Simulation summary

## free-standing (01-11) film of 6 cation layers cut from hexagonal (P-3m1) La2O3, Miller indices referred to a 3.9 × 3.9 × 6.1 Å cell, 2×1 surface cell, 3 H2O adsorbed per 55 Å² cell on each surface
r2SCAN+rVV10 results
remark: not checked against measurements
mean bond length of OH bound to 2 cations (at the surface): 2.54 Å
mean Bader charge of OH bound to 2 cations (at the surface): -0.76 e
mean bond length of OH bound to 3 cations (at the surface): 2.57 Å
mean Bader charge of OH bound to 3 cations (at the surface): -0.76 e
mean bond length of OH bound to 5 cations (at the surface): 2.73 Å
mean Bader charge of OH bound to 5 cations (at the surface): -0.77 e

## unsupported 6-cation-layer (001) slab cleaved from ferroelectric o-ZrO2 (Pca21), polar axis [001], 1 HF added to each side of the 27 Å² surface cell, positive and negative refer to the as-cut polarization
r2SCAN+rVV10 results
remark: not checked against measurements; the film left that phase as it relaxed, and what it became depends on the search
mean bond length of OH bound to 2 cations (at the polarization's positive face): 2.17 Å
mean Bader charge of OH bound to 2 cations (at the polarization's positive face): -0.67 e

## a free-standing (101) film of 5 cation layers cut from tetragonal (P42/nmc) Hf0.5Zr0.5O2, indexed on a 3.6 × 3.6 × 5.2 Å cell, Hf and Zr in alternate planes, with 5 H2O taken up on each face per 45 Å² cell
r2SCAN+rVV10 results
remark: not checked against measurements; some molecules are loosely bound and turn easily; sensitive to the arrangement of H
mean bond length of OH bound to 2 cations (at the face with the higher vacuum level): 2.19 Å
mean Bader charge of OH bound to 2 cations (at the face with the higher vacuum level): -0.71 e
mean bond length of OH bound to 3 cations (at the face with the higher vacuum level): 2.32 Å
mean Bader charge of OH bound to 3 cations (at the face with the higher vacuum level): -0.71 e
mean Bader charge of H2O bound to no cations (at the face with the higher vacuum level): 0.00 e
mean bond length of H2O bound to 1 cation (at the face with the higher vacuum level): 2.49 Å

## unsupported 6-cation-layer (001) slab cleaved from ferroelectric o-HfO2 (Pca21), polar axis [001], 1 H2O added to each side of the 26 Å² surface cell, positive and negative refer to the as-cut polarization
r2SCAN+rVV10 results
remark: not checked against measurements; the film left that phase as it relaxed, and what it became depends on the search
mean bond length of OH bound to 2 cations (at the polarization's negative face): 2.08 Å
mean Bader charge of OH bound to 2 cations (at the polarization's negative face): -0.65 e